{"formula": "monoclinic PbCd₃S₄", "sg": "Cm, monoclinic", "xc": "DFT-HSE06", "formation energy [eV per atom]": -0.7}
{"formula": "InAlGa3Sb5", "sg": "Cm", "xc": "r²SCAN+D4", "remark": "doubtful: it includes the strain energy of another functional's geometry", "formation energy [eV per atom]": -0.2}
{"formula": "orthorhombic K₂AgBi", "sg": "Cmcm, orthorhombic", "case": "substitutional Sn impurity at the Bi site, 1 in 8", "xc": "DFT-r2SCAN", "net spin moment of the cell [μB]": 1, "largest spin moment on one atom [μB]": 0.250}
{"formula": "tetragonal Ti₅Se₄", "sg": "I4/m, tetragonal", "case": "substitutional Cl impurity at the Se site, 1 in 12", "xc": "HISS", "density of states within about 0.4 eV of the Fermi level [states/eV per atom]": 0.458}
{"formula": "monoclinic Cs₂PbTe₂", "sg": "C2/c, monoclinic", "case": "substitutional P impurity at the Te site, 1 in 12", "xc": "HISS", "calculated widest gap near the Fermi level [eV]": 1.334, "calculated gap between filled and empty levels [eV]": 0.779, "net spin moment of the cell [μB]": 1, "largest spin moment on one atom [μB]": 0.241}
{"formula": "monoclinic CsAgTeS₃ (001) surface", "sg": "P2₁/c, monoclinic", "case": "8.2 Å film", "xc": "MACE-MPA-0 (machine-learned potential)", "surface energy [J/m²]": 0.2}
{"formula": "orthorhombic Sc₄In₃N₇", "sg": "Imm2, orthorhombic", "case": "neutral In on the Sc site (site 2 of 4), 28-atom cell, from the pure elements", "xc": "DFT-r2SCAN", "formation energy [eV]": 4.3}
{"formula": "HfSn2GeO8", "sg": "Cmmm", "xc": "DFT-r2SCAN", "hole mass (harmonic mean over directions) [m_e]": 1.700}